Within PBEsol ΔSCF on r²SCAN+rVV10 geometries, a surface F atom (bonded to Hf; accepting an H bond from Br; 1.5 Å below the adsorbate-free surface's top heavy atom) beside intact adsorbed HBr on amorphous HfO$_2$ surface at a coverage of 6.7 F atoms per nm² (0.84 nm⁻² coverage) (remark: its lab check passed, but had no case like this; one small patch, and a learned potential made the glass; the surface is metastable, as it has a lower form; at best metastable, as a reacted form is lower; a bond of the surface opens) is found to have a F 1s binding energy (referenced to the vacuum level of the adsorbate-free surface, calibrated to one measured line) of 691.42 eV.
Within PBEsol ΔSCF on r²SCAN+rVV10 geometries, a surface F atom (bonded to Si, and to Hf of the adsorbate; level with the adsorbate-free surface's top heavy atom) beside intact adsorbed HfBr4 on β-Si$_3$N$_4$(0001) surface with 6.0 F and 6.0 NH per nm² (0.67 nm⁻² coverage) (remark: its lab check passed, but had no case like this) is found to have a F 1s binding energy (referenced to the vacuum level of the adsorbate-free surface, calibrated to one measured line) of 692.16 eV.